Simulation summary

Mg₃TaPd₄ (P4/mmm), fixed Mg₃HfPd₄ cell by BLYP → mean density of states in a window of roughly ±0.2 eV centred on E_F 0.643 states/eV per atom
Al₂BP₂As (P3m1) by TASK → m_h* (harmonic average over directions) 0.281 mₑ